Calculated properties

PBEsol predicts that the (100) facet of HgCdSSe [Pmn2₁, #31] (6.3-Å-thick slab) has a theoretical electronic band gap of 1.50 eV.